[HSE06 hybrid DFT] Ca3MgZn2N2As2 (Pm): average of the 2 shortest interatomic distances from the Mg site = 2.289 Å